Calculated properties

According to r2SCAN meta-GGA, a neutral vacancy on the O sublattice in SrAgO2 [P4/mmm] (supercell size: 32 atoms) has a greatest distance moved by any host atom of 0.170 Å.
At the r2SCAN meta-GGA level, a neutral H interstitial in Mg4HfSnO8 [F-43m] (supercell size: 28 atoms) shows a greatest distance moved by any host atom of 0.230 Å.